| Formula | System | Functional | Remark | Quadrupole coupling C_Q of ¹⁷O [MHz] |
|---|---|---|---|---|
| amorphous InGaZnO4 | O atom (bonded to 1 In, 1 Ga and 1 Zn; 3.51 Å from the defect) at an O vacancy (charge 0; the missing O was bonded to 3 In and 1 Zn; nearest metals In at 1.5 Å, In at 2.0 Å, In at 2.4 Å, Zn at 2.5 Å and Zn at 3.1 Å) | HSE06 on r2SCAN geometries | such values missed their lab check; a learned potential made the glass | -3.88 |